First-principles data

compound	symmetry	method	Debye temperature (elastic) [K]
AgTaO3	R-3c, no. 167	PBEsol	406.3
B3P2As	Cm, no. 8	MACE-MPA-0 (machine-learned potential)	721.3